Calculations on gaseous Sc(tBu)Cl2 (name: (tert-butyl)dichloroscandium) with binary-encounter-Bethe (BEB) theory on Hartree-Fock orbitals with an ωB97M-V threshold (remark: not checked against measurements) yield a total electron-impact ionization cross section Q_ion(10 eV) of 0.282 Å², a total electron-impact ionization cross section Q_ion(12 eV) of 0.633 Å², a total electron-impact ionization cross section Q_ion(15 eV) of 2.65 Å², a total electron-impact ionization cross section Q_ion(20 eV) of 7.28 Å², a total electron-impact ionization cross section Q_ion(30 eV) of 13.7 Å² and a total electron-impact ionization cross section Q_ion(50 eV) of 18.9 Å².
With binary-encounter-Bethe (BEB) theory on G0W0 levels//ωB97X-D3(BJ), we obtain for gaseous SiH(OSiH3) (name: hydrido(siloxo)silicon) (remark: not checked against measurements) a total electron-impact ionization cross section Q_ion(10 eV) of 0.193 Å², a total electron-impact ionization cross section Q_ion(12 eV) of 0.652 Å², a total electron-impact ionization cross section Q_ion(15 eV) of 1.83 Å², a total electron-impact ionization cross section Q_ion(20 eV) of 4.17 Å², a total electron-impact ionization cross section Q_ion(30 eV) of 7.27 Å² and a total electron-impact ionization cross section Q_ion(50 eV) of 9.40 Å².
Calculations on gaseous AlH2(SMe) (name: dihydrido(methanethiolato)aluminium) with binary-encounter-Bethe (BEB) theory on G0W0 levels//ωB97X-D3(BJ) (remark: not checked against measurements) yield a total electron-impact ionization cross section Q_ion(10 eV) of 0.0766 Å², a total electron-impact ionization cross section Q_ion(12 eV) of 0.758 Å², a total electron-impact ionization cross section Q_ion(15 eV) of 2.37 Å², a total electron-impact ionization cross section Q_ion(20 eV) of 5.28 Å², a total electron-impact ionization cross section Q_ion(30 eV) of 8.88 Å² and a total electron-impact ionization cross section Q_ion(50 eV) of 11.1 Å².
Calculations on gaseous MoH(CO)3 (name: tricarbonylhydridomolybdenum) with binary-encounter-Bethe (BEB) theory on G0W0 levels//ωB97X-D3(BJ) (remark: not checked against measurements) yield a total electron-impact ionization cross section Q_ion(10 eV) of 0.569 Å², a total electron-impact ionization cross section Q_ion(12 eV) of 1.47 Å², a total electron-impact ionization cross section Q_ion(15 eV) of 2.79 Å², a total electron-impact ionization cross section Q_ion(20 eV) of 5.82 Å², a total electron-impact ionization cross section Q_ion(30 eV) of 10.4 Å² and a total electron-impact ionization cross section Q_ion(50 eV) of 14.3 Å².
With binary-encounter-Bethe (BEB) theory on G0W0 levels//ωB97X-D3(BJ), we obtain for gaseous HfF2(NMe2)2 (name: bis(dimethylamido)difluorohafnium) (remark: not checked against measurements) a total electron-impact ionization cross section Q_ion(10 eV) of 0.348 Å², a total electron-impact ionization cross section Q_ion(12 eV) of 1.01 Å², a total electron-impact ionization cross section Q_ion(15 eV) of 2.66 Å², a total electron-impact ionization cross section Q_ion(20 eV) of 7.48 Å², a total electron-impact ionization cross section Q_ion(30 eV) of 14.8 Å² and a total electron-impact ionization cross section Q_ion(50 eV) of 21.2 Å².
With binary-encounter-Bethe (BEB) theory on G0W0 levels//ωB97X-D3(BJ), we obtain for gaseous SbBr2 (name: antimony dibromide) (remark: not checked against measurements) a total electron-impact ionization cross section Q_ion(10 eV) of 0.275 Å², a total electron-impact ionization cross section Q_ion(12 eV) of 1.23 Å², a total electron-impact ionization cross section Q_ion(15 eV) of 3.87 Å², a total electron-impact ionization cross section Q_ion(20 eV) of 7.40 Å², a total electron-impact ionization cross section Q_ion(30 eV) of 11.4 Å² and a total electron-impact ionization cross section Q_ion(50 eV) of 13.6 Å².
Calculations on gaseous InClI (name: chloroiodoindium) with binary-encounter-Bethe (BEB) theory on G0W0 levels//ωB97X-D3(BJ) (remark: not checked against measurements) yield a total electron-impact ionization cross section Q_ion(10 eV) of 0.155 Å², a total electron-impact ionization cross section Q_ion(12 eV) of 1.27 Å², a total electron-impact ionization cross section Q_ion(15 eV) of 3.73 Å², a total electron-impact ionization cross section Q_ion(20 eV) of 6.98 Å², a total electron-impact ionization cross section Q_ion(30 eV) of 10.7 Å² and a total electron-impact ionization cross section Q_ion(50 eV) of 13.2 Å².
Calculations on gaseous ZnCpMe (name: (cyclopentadienyl)(methyl)zinc) with binary-encounter-Bethe (BEB) theory on G0W0 levels//ωB97X-D3(BJ) (remark: not checked against measurements) yield a total electron-impact ionization cross section Q_ion(10 eV) of 0.422 Å², a total electron-impact ionization cross section Q_ion(12 eV) of 1.32 Å², a total electron-impact ionization cross section Q_ion(15 eV) of 3.11 Å², a total electron-impact ionization cross section Q_ion(20 eV) of 6.77 Å², a total electron-impact ionization cross section Q_ion(30 eV) of 12.2 Å² and a total electron-impact ionization cross section Q_ion(50 eV) of 16.8 Å².
Calculations on gaseous MoClBr4 (name: tetrabromochloromolybdenum) with binary-encounter-Bethe (BEB) theory on Hartree-Fock orbitals with an ωB97M-V threshold (remark: not checked against measurements; its ionization threshold is unsure) yield a total electron-impact ionization cross section Q_ion(10 eV) of 0.0549 Å².
With binary-encounter-Bethe (BEB) theory on G0W0 levels//ωB97X-D3(BJ), we obtain for gaseous TiBr2 (name: titanium dibromide) (remark: not checked against measurements) a total electron-impact ionization cross section Q_ion(10 eV) of 0.0883 Å², a total electron-impact ionization cross section Q_ion(12 eV) of 0.896 Å², a total electron-impact ionization cross section Q_ion(15 eV) of 3.35 Å², a total electron-impact ionization cross section Q_ion(20 eV) of 6.57 Å², a total electron-impact ionization cross section Q_ion(30 eV) of 10.2 Å² and a total electron-impact ionization cross section Q_ion(50 eV) of 12.5 Å².
With binary-encounter-Bethe (BEB) theory on G0W0 levels//ωB97X-D3(BJ), we obtain for gaseous Pt(CO)2(CNMe) (name: dicarbonyl(methyl isocyanide)platinum) (remark: not checked against measurements) a total electron-impact ionization cross section Q_ion(10 eV) of 0.763 Å², a total electron-impact ionization cross section Q_ion(12 eV) of 2.01 Å², a total electron-impact ionization cross section Q_ion(15 eV) of 3.84 Å², a total electron-impact ionization cross section Q_ion(20 eV) of 7.81 Å², a total electron-impact ionization cross section Q_ion(30 eV) of 13.8 Å² and a total electron-impact ionization cross section Q_ion(50 eV) of 19.0 Å².
With binary-encounter-Bethe (BEB) theory on Hartree-Fock orbitals with an ωB97M-V threshold, we obtain for gaseous IrCl2Br2 (name: dibromodichloroiridium) (remark: not checked against measurements; its ionization threshold is unsure; a ground state's spin is unsure) a total electron-impact ionization cross section Q_ion(10 eV) of 0.0744 Å², a total electron-impact ionization cross section Q_ion(12 eV) of 0.447 Å² and a total electron-impact ionization cross section Q_ion(15 eV) of 2.47 Å².
Calculations on gaseous AlMe3(SMe2) (name: (dimethyl sulfide)trimethylaluminium) with binary-encounter-Bethe (BEB) theory on G0W0 levels//ωB97X-D3(BJ) (remark: not checked against measurements) yield a total electron-impact ionization cross section Q_ion(10 eV) of 0.229 Å², a total electron-impact ionization cross section Q_ion(12 eV) of 1.25 Å², a total electron-impact ionization cross section Q_ion(15 eV) of 4.04 Å², a total electron-impact ionization cross section Q_ion(20 eV) of 9.70 Å², a total electron-impact ionization cross section Q_ion(30 eV) of 17.5 Å² and a total electron-impact ionization cross section Q_ion(50 eV) of 23.1 Å².
With binary-encounter-Bethe (BEB) theory on G0W0 levels//ωB97X-D3(BJ), we obtain for gaseous NbF2 (name: niobium difluoride) (remark: not checked against measurements) a total electron-impact ionization cross section Q_ion(10 eV) of 0.354 Å², a total electron-impact ionization cross section Q_ion(12 eV) of 0.867 Å², a total electron-impact ionization cross section Q_ion(15 eV) of 1.53 Å², a total electron-impact ionization cross section Q_ion(20 eV) of 3.04 Å², a total electron-impact ionization cross section Q_ion(30 eV) of 5.07 Å² and a total electron-impact ionization cross section Q_ion(50 eV) of 6.82 Å².
Calculations on gaseous Si(NH2)4 (name: tetraaminosilane) with binary-encounter-Bethe (BEB) theory on G0W0 levels//ωB97X-D3(BJ) (remark: not checked against measurements) yield a total electron-impact ionization cross section Q_ion(10 eV) of 0.152 Å², a total electron-impact ionization cross section Q_ion(12 eV) of 0.957 Å², a total electron-impact ionization cross section Q_ion(15 eV) of 2.45 Å², a total electron-impact ionization cross section Q_ion(20 eV) of 5.46 Å², a total electron-impact ionization cross section Q_ion(30 eV) of 9.90 Å² and a total electron-impact ionization cross section Q_ion(50 eV) of 13.7 Å².
Calculations on gaseous Sn(O2CH)2 (name: bis(formato)tin) with binary-encounter-Bethe (BEB) theory on G0W0 levels//ωB97X-D3(BJ) (remark: not checked against measurements) yield a total electron-impact ionization cross section Q_ion(10 eV) of 0.0195 Å², a total electron-impact ionization cross section Q_ion(12 eV) of 0.341 Å², a total electron-impact ionization cross section Q_ion(15 eV) of 1.57 Å², a total electron-impact ionization cross section Q_ion(20 eV) of 4.18 Å², a total electron-impact ionization cross section Q_ion(30 eV) of 8.42 Å² and a total electron-impact ionization cross section Q_ion(50 eV) of 12.4 Å².
Calculations on gaseous ReCl5 (name: rhenium pentachloride) with binary-encounter-Bethe (BEB) theory on G0W0 levels//ωB97X-D3(BJ) (remark: not checked against measurements) yield a total electron-impact ionization cross section Q_ion(10 eV) of 0.0319 Å², a total electron-impact ionization cross section Q_ion(12 eV) of 0.583 Å², a total electron-impact ionization cross section Q_ion(15 eV) of 3.19 Å², a total electron-impact ionization cross section Q_ion(20 eV) of 8.79 Å², a total electron-impact ionization cross section Q_ion(30 eV) of 15.9 Å² and a total electron-impact ionization cross section Q_ion(50 eV) of 21.4 Å².
Calculations on gaseous pyridine with binary-encounter-Bethe (BEB) theory on G0W0 levels//ωB97X-D3(BJ) (remark: not checked against measurements) yield a total electron-impact ionization cross section Q_ion(10 eV) of 0.0440 Å², a total electron-impact ionization cross section Q_ion(12 eV) of 0.718 Å², a total electron-impact ionization cross section Q_ion(15 eV) of 2.00 Å², a total electron-impact ionization cross section Q_ion(20 eV) of 4.73 Å², a total electron-impact ionization cross section Q_ion(30 eV) of 8.92 Å² and a total electron-impact ionization cross section Q_ion(50 eV) of 12.5 Å².
Calculations on gaseous BMe2(Me-amd) (name: (N,N'-dimethylacetamidinato)dimethylborane) with binary-encounter-Bethe (BEB) theory on Hartree-Fock orbitals with an ωB97M-V threshold (remark: not checked against measurements) yield a total electron-impact ionization cross section Q_ion(10 eV) of 0.355 Å², a total electron-impact ionization cross section Q_ion(12 eV) of 0.946 Å², a total electron-impact ionization cross section Q_ion(15 eV) of 2.62 Å², a total electron-impact ionization cross section Q_ion(20 eV) of 7.17 Å², a total electron-impact ionization cross section Q_ion(30 eV) of 14.3 Å² and a total electron-impact ionization cross section Q_ion(50 eV) of 20.4 Å².
With binary-encounter-Bethe (BEB) theory on G0W0 levels//ωB97X-D3(BJ), we obtain for gaseous GeMeCl (name: chloro(methyl)germanium) (remark: not checked against measurements) a total electron-impact ionization cross section Q_ion(10 eV) of 0.156 Å², a total electron-impact ionization cross section Q_ion(12 eV) of 0.652 Å², a total electron-impact ionization cross section Q_ion(15 eV) of 2.16 Å², a total electron-impact ionization cross section Q_ion(20 eV) of 4.84 Å², a total electron-impact ionization cross section Q_ion(30 eV) of 8.22 Å² and a total electron-impact ionization cross section Q_ion(50 eV) of 10.5 Å².
With binary-encounter-Bethe (BEB) theory on Hartree-Fock orbitals with an ωB97M-V threshold, we obtain for gaseous CoI (name: cobalt monoiodide) (remark: not checked against measurements) a total electron-impact ionization cross section Q_ion(10 eV) of 0.560 Å² and a total electron-impact ionization cross section Q_ion(12 eV) of 1.74 Å².
Calculations on gaseous HfBr(NMe2)3 (name: bromotris(dimethylamido)hafnium) with binary-encounter-Bethe (BEB) theory on G0W0 levels//ωB97X-D3(BJ) (remark: not checked against measurements) yield a total electron-impact ionization cross section Q_ion(10 eV) of 0.750 Å², a total electron-impact ionization cross section Q_ion(12 eV) of 2.70 Å², a total electron-impact ionization cross section Q_ion(15 eV) of 6.60 Å², a total electron-impact ionization cross section Q_ion(20 eV) of 14.5 Å², a total electron-impact ionization cross section Q_ion(30 eV) of 25.4 Å² and a total electron-impact ionization cross section Q_ion(50 eV) of 33.8 Å².
Calculations on gaseous BiCl2 (name: bismuth dichloride) with binary-encounter-Bethe (BEB) theory on G0W0 levels//ωB97X-D3(BJ) (remark: not checked against measurements) yield a total electron-impact ionization cross section Q_ion(10 eV) of 0.242 Å², a total electron-impact ionization cross section Q_ion(12 eV) of 0.737 Å², a total electron-impact ionization cross section Q_ion(15 eV) of 2.82 Å², a total electron-impact ionization cross section Q_ion(20 eV) of 5.84 Å², a total electron-impact ionization cross section Q_ion(30 eV) of 9.52 Å² and a total electron-impact ionization cross section Q_ion(50 eV) of 11.9 Å².
With binary-encounter-Bethe (BEB) theory on G0W0 levels//ωB97X-D3(BJ), we obtain for gaseous BH(NHMe)2 (name: bis(methylamino)borane) (remark: not checked against measurements) a total electron-impact ionization cross section Q_ion(10 eV) of 0.191 Å², a total electron-impact ionization cross section Q_ion(12 eV) of 0.649 Å², a total electron-impact ionization cross section Q_ion(15 eV) of 1.83 Å², a total electron-impact ionization cross section Q_ion(20 eV) of 4.79 Å², a total electron-impact ionization cross section Q_ion(30 eV) of 9.18 Å² and a total electron-impact ionization cross section Q_ion(50 eV) of 12.8 Å².